First-principles data

Calculations on Mo2IrAg2Pt3 (Pmm2) with DFT (PBEsol) (remark: without LO-TO splitting) yield a highest optical phonon frequency at Γ of 218 1/cm. With rVV10, we obtain for C4H5N3Se (P-1) (at 4.5 GPa) (remark: without LO-TO splitting) a highest optical phonon frequency at Γ of 3165 1/cm. With DFT (PBEsol), we obtain for Au3Cu7 (C2/m) (remark: without LO-TO splitting) a highest optical phonon frequency at Γ of 220 1/cm. Calculations on ScMnPt4 (No. 216) with SevenNet-0 (machine-learned potential) (remark: without LO-TO splitting) yield a highest optical phonon frequency at Γ of 252 1/cm. Calculations on C28H20N2O4 (No. 15) (at 3 GPa) with r2SCAN+D3(BJ) (remark: without LO-TO splitting) yield a highest optical phonon frequency at Γ of 3285 1/cm. Calculations on SrY3Mg4 (No. 123) with HSE06 hybrid DFT (remark: without LO-TO splitting) yield a highest optical phonon frequency at Γ of 213 1/cm. With SevenNet-l3i5 (machine-learned potential), we obtain for Ti3Pd3Ge2Si (No. 44) (remark: without LO-TO splitting) a highest optical phonon frequency at Γ of 279 1/cm. With SevenNet-0 (machine-learned potential), we obtain for Rh2Ni (C2/m) (remark: without LO-TO splitting) a highest optical phonon frequency at Γ of 241 1/cm. With MACE-MPA-0 (machine-learned potential), we obtain for DyCuPb (F-43m) (remark: without LO-TO splitting) a highest optical phonon frequency at Γ of 147 1/cm. With DFT (PBEsol), we obtain for Zr6CuP2 (No. 189) (remark: without LO-TO splitting) a highest optical phonon frequency at Γ of 309 1/cm. With DFT (PBEsol), we obtain for RbLiCuSe2 (No. 119) (remark: without LO-TO splitting) a highest optical phonon frequency at Γ of 396 1/cm. With PET-OMat-S (machine-learned potential), we obtain for NiMgAs (No. 216) (remark: without LO-TO splitting) a highest optical phonon frequency at Γ of 283 1/cm.